Task: estimate the r²SCAN result for diffusion of the pair of substitutional Ge and a vacancy on Si sites along the Σ5 (310)[001] symmetric tilt grain boundary in diamond-cubic Si (charge 0) (remark: not checked against measurements; not relaxed in its magnetic state).
Answer: segregation energy from the same defect in bulk Si (negative if bound) -1.66 eV